## SiO2/Si(001) structure after nitridation, Si atom (bonded to 4 O at 1.60 to 1.63 Å; bonded to the added O; 2.2 Å into the amorphous SiO2 from the interface) at an N dangling bond (backed by two Si) with O in place of the N (charge 0; 1.9 Å into the amorphous SiO2 from the interface) in a stack
r2SCAN ΔSCF on HSE06 geometries results
remark: atoms' shifts narrowly missed their lab check; one small model of the interface; the frozen core made Si's shifts 12% too large in test molecules
Si 2p binding energy shift with respect to the same atom without the defect: 0.45 eV